First-principles data

At the r2SCAN meta-GGA level, rhombohedral B2 Ba2 Mg1 O6 (space group R-3m) shows a shear modulus of 28 GPa and a Young's modulus of 76 GPa.